Simulation summary

| Compound | System | Theory | Remark | Change in specific resistance relative to the clean grain boundary [fΩ m²] | Area-normalized resistance [fΩ m²] | Average electron reflection coefficient [%] | G/A (Landauer) [×10¹⁵ S/m²] |
|---|---|---|---|---|---|---|---|
| Ta at the Σ7 (21-30)[0001] symmetric tilt grain boundary in hcp Ru | on Ru sites, solute coverage 1.64 atoms/nm² | LAK + Landauer transport | the same calculation in r2SCAN missed its lab check on pure metals' clean boundaries; may not be converged | 0.068 | 0.647 | 48.7 | 0.7535 |
| bcc Mo Σ3 (111)[1-10] symmetric tilt GB with Mg at the boundary | on Mo sites, solute coverage 5.82 atoms/nm² | PBEsol + Landauer transport | the same calculation in r2SCAN missed its lab check on pure metals' clean boundaries; may not be converged | 0.75 | 1.52 | 65.6 | 0.4305 |
| substitutional Mn on Ni sites at the Σ3 (112)[1-10] STGB in CsCl-structured NiAl | areal solute density 1.24 atoms/nm² | PBEsol + Landauer transport | the same calculation in r2SCAN missed its lab check on pure metals' clean boundaries; what a magnetic solute adds depends strongly on the functional; may not be converged | 0.156 | 0.437 | 31.5 | 0.7203 |
| Al at the Σ3(111)[1-10] coherent twin boundary in fcc Cu | on Cu sites, solute coverage 6.02 atoms/nm² | PBEsol + Landauer transport | the same calculation in r2SCAN missed its lab check on pure metals' clean boundaries; the solute hardly binds there; the solute's site lies off the boundary plane; may not be converged | 0.0626 | 0.0893 | 9.05 | 1.014 |